hexagonal MoAl<sub>5</sub>(10-10) slab (space group P6<sub>3</sub>22, hexagonal), d<sub>slab</sub> = 12.8 Å / r²SCAN+rVV10 / work function φ 4.15 eV
rhombohedral Sc<sub>3</sub>AlN<sub>4</sub>(11-20) slab (space group R-3m, rhombohedral), d<sub>slab</sub> = 7.8 Å / HSEsol (remark: doubtful: the step to a band edge, which was taken from another method's bands, may not hold here) / ionisation energy 3.92 eV
orthorhombic NaCuO<sub>2</sub> (sodium cuprate(III)) (space group Cmcm, orthorhombic), neutral O-site vacancy (V<sub>O</sub>), 32-atom supercell / GGA-PBEsol (remark: doubtful) / calculated largest E<sub>g</sub> near the Fermi energy 0.296 eV / calculated gap between the highest occupied and lowest unoccupied levels 0.296 eV
MgZnO2 (space group Cmmm) / r²SCAN / Voigt–Reuss–Hill shear modulus 36.01 GPa / Young's modulus (Voigt–Reuss–Hill average) 98.65 GPa / Poisson's ratio (Voigt–Reuss–Hill average) 0.370 / v<sub>L</sub> (polycrystal) 6.520 km/s / transverse acoustic velocity v<sub>T</sub> in polycrystalline form 2.965 km/s / Debye temperature (elastic) 430.7 K
trigonal SnGe(10-10) slab (space group P-3m1, trigonal), H-terminated 11.3 Å slab / optB86b-vdW / work function φ 4.54 eV
trigonal In<sub>2</sub>NP(11-20) slab (space group P3m1, trigonal), d<sub>slab</sub> = 9.7 Å / PET-MAD-S 1.6 (machine-learned potential) / surface energy per unit area 0.49 J/m2
LaSn2 (space group Cmmm) / revPBE / density of states within about 0.2 eV of the Fermi energy 0.494 states/eV per atom
monoclinic MgCdZnO<sub>3</sub> (space group P2<sub>1</sub>/m, monoclinic), Ga on the Cd site (Ga<sub>Cd</sub>), substitution level 1/4 / GGA-PBEsol / calculated largest E<sub>g</sub> near the Fermi energy 0.842 eV / calculated gap between the highest occupied and lowest unoccupied levels 0.000 eV
In2Al3P2As3 (space group R3m) / GGA-PBEsol / bulk elastic modulus 70 GPa
monoclinic Ni<sub>5</sub>Cu (space group Cm, monoclinic) / MACE-MPA-0 (machine-learned potential) / ΔE<sub>f</sub> 0.03 eV per atom
Fe<sub>2</sub>Co, (010)-cut slab, approximately 8 Å thick, {110} in cubic notation, with ruthenium replacing the outermost iron / LDA / density of states within about 0.2 eV of the Fermi energy 1.470 states/eV per atom / spin polarization near the Fermi level -7.66 % / highest spin magnetic moment among all atomic sites 2.203 Bohr magnetons
hexagonal NbW<sub>2</sub>MoSe<sub>8</sub> (space group P-6m2, hexagonal) / GFN1-xTB (tight binding) / elastic stiffness constant C<sub>33</sub> 86.70 GPa / elastic stiffness constant C<sub>44</sub> 8.06 GPa / Poisson's ratio (Voigt–Reuss–Hill average) 0.282
CuCo2S4 (space group I41/amd), Bi substituting for Cu, 1 in 4 / GGA-PBE / density of states within about 0.4 eV of the Fermi energy 0.376 states/eV per atom
VNbO4 (space group Pmma), neutral V vacancy, 24-atom cell / r²SCAN / density of states within about 0.4 eV of the Fermi energy 0.152 states/eV per atom / spin polarization near the Fermi level 40.66 % / total spin magnetic moment of the cell 2.121 Bohr magnetons / highest spin magnetic moment among all atomic sites 0.600 Bohr magnetons
MgY2Sb2 (space group P4/mbm) / GGA-PBEsol / cell volume per atom 25.9 A^3/atom
cubic K<sub>2</sub>PdCl<sub>6</sub> (potassium hexachloropalladate(IV)) (space group Fm-3m, cubic), S on the Cl site (S<sub>Cl</sub>), S doping level: 4.17% / HSE (remark: doubtful) / calculated largest E<sub>g</sub> near the Fermi energy 1.190 eV
orthorhombic GeC (germanium carbide) (space group Imm2, orthorhombic), neutral C-site vacancy (V<sub>C</sub>) (site 1 of 3), 30-atom supercell / r²SCAN / average outward relaxation of the first-neighbor shell around the defect 0.212 Å / largest displacement magnitude among host-lattice atoms 1.625 Å
HgP4 (space group P21/c) / r²SCAN+D3(BJ)-ATM / calculated largest E<sub>g</sub> near the Fermi energy 0.834 eV / calculated gap between the highest occupied and lowest unoccupied levels 0.834 eV
monoclinic InAl<sub>3</sub>P<sub>2</sub>As<sub>2</sub> (space group Pm, monoclinic), Sn on the P site (Sn<sub>P</sub>) (next to 3 Al and 1 In), biaxial strain: +2.4%, strain plane: (001) ({0001} in the hexagonal basis), doping level: 1 in 8 / GGA-PBE / unit-cell parameter a 7.014 Å / cell length b 4.143 Å / c-axis length 7.171 Å / average bond length at the dopant site (4 nearest neighbors) 2.688 Å / relative change in mean atomic volume 0.791 %
MnFeCoNi (space group Pmm2) / LDA (remark: doubtful: it includes the strain energy of another functional's geometry) / ΔE<sub>f</sub> 0.05 eV per atom
hexagonal HfZr(11-20) slab (space group P-6m2, hexagonal), d<sub>slab</sub> = 8.0 Å / GGA-PBE / mean NN distance 3.033 Å / extent of the slab's atomic coordinates along the surface normal 6.168 Å / smallest interatomic separation 3.010 Å
simple cubic germanium(111) slab (space group Pm-3m, cubic), d<sub>slab</sub> = 9.2 Å / GGA-PBEsol / mean NN distance 2.603 Å / extent of the slab's atomic coordinates along the surface normal 7.481 Å / smallest interatomic separation 2.577 Å
FeSi-type OsSi (space group P213), (001) surface, 4.8 Å film / r²SCAN / mean NN distance 2.429 Å / extent of the slab's atomic coordinates along the surface normal 3.362 Å / smallest interatomic separation 2.397 Å
orthorhombic ZrTaIr<sub>2</sub>Si<sub>2</sub> (space group Pmn2<sub>1</sub>, orthorhombic), neutral Ir-site vacancy (V<sub>Ir</sub>) (site 2 of 2), 24-atom host supercell, chemical potentials taken from the elemental phases / SevenNet-l3i5 (machine-learned potential) / defect formation enthalpy ΔH<sub>f</sub> 2.21 eV